Calculated properties

Task: estimate the DFT (r2SCAN) result for Cd3SnSe2Te2 (P4mm).
Answer: calculated energy band gap 0.0 eV

Task: estimate the GFN1-xTB (tight binding) result for SnGe₁₂Si (R3m, No. 160) (under an applied pressure of 6 GPa).
Answer: calculated energy band gap 0.0 eV

Task: estimate the hybrid DFT (HSE06) result for Ga2Al3P5 (Cm) (on the lattice of Ga2Al3As5).
Answer: calculated energy band gap 2.5 eV

Task: estimate the MS2 result for Y3MnAl3Si2 (P-62m).
Answer: calculated energy band gap 0.0 eV

Task: estimate the HISS result for CuMo₂Nb₃ (P4/mmm, No. 123).
Answer: calculated energy band gap 0.0 eV

Task: estimate the DFT-LDA result for C8H9NSe (P-1) (at 1.5 GPa).
Answer: calculated energy band gap 1.8 eV

Q: What does hybrid DFT (HSE06) give for MoHf₂Se₃Te₃ (P3m1, No. 156)?
A: The calculated energy band gap is 0.0 eV.

Task: estimate the DFT (PBEsol) result for ordered LaTe₀.₅S₀.₅ (R3̄m, No. 166).
Answer: calculated energy band gap 0.0 eV

Q: What does DD-PBE0 give for Sb₂OS₂ (C2/m, No. 12)?
A: The calculated energy band gap is 1.8 eV.

Task: estimate the HSE06+D3 result for Bi₆Se₄S₂Te₃ (P1̄, No. 2).
Answer: calculated energy band gap 1.5 eV

Task: estimate the PBEsol+DMFT result for Mn₅V₄O₁₂ (C2/c, No. 15).
Answer: calculated energy band gap 0.9 eV

Q: What does hybrid DFT (HSE06) give for Tl₅AlAu₆Ba₂ (Pm, No. 6)?
A: The calculated energy band gap is 0.0 eV.

Q: What does DFT-LDA give for Cu₃Rh₅ (Cmmm, No. 65)?
A: The calculated energy band gap is 0.0 eV.

Task: estimate the DSH result for Nb₂Li₃S₁₁ (C2/c, No. 15).
Answer: calculated energy band gap 2.4 eV

Task: estimate the hybrid DFT (HSE06) result for ordered InP₀.₅As₀.₅ (P3m1, No. 156).
Answer: calculated energy band gap 0.0 eV

Task: estimate the DSH result for K6OSe2 (P-3m1) (+3% shear strain between [1-100] and [0001]).
Answer: calculated energy band gap 3.8 eV

Task: estimate the PBEsol+DMFT result for CrNaRb₂I₆ (P3̄m1, No. 164).
Answer: calculated energy band gap 1.3 eV

Q: What does DFT (r2SCAN) give for ordered Zr₀.₅Ti₀.₅FeIrSi (P4̄m2, No. 115)?
A: The calculated energy band gap is 0.0 eV.

Task: estimate the DFT (PBEsol) result for SnCaSb₂O₈ (Cmmm, No. 65).
Answer: calculated energy band gap 0.7 eV

Q: What does DFT (PBEsol) give for Fe2Pd3Pt2Ni (Pmm2)?
A: The calculated energy band gap is 0.0 eV.

Q: What does BEEF-vdW give for PtAsS (P2₁3, No. 198) (constrained to the PtSbS lattice)?
A: The calculated energy band gap is 0.0 eV.

Task: estimate the hybrid DFT (HSE06) result for ordered Cd₀.₃₇₅Mg₀.₆₂₅Se₀.₅Te₀.₅ (R3m, No. 160).
Answer: calculated energy band gap 1.6 eV

Task: estimate the HISS result for Cu2AgIn4 (R-3m).
Answer: calculated energy band gap 0.0 eV

Task: estimate the M11-L result for Bi2Ge2O7 (Fd-3m) (+2.4% uniaxial strain along [001]).
Answer: calculated energy band gap 2.2 eV